Computed values

We ran r²SCAN+U on SrCaFeNbO6 in F-43m and found that its maximum spin moment within an atomic sphere is 4.00 μ_B.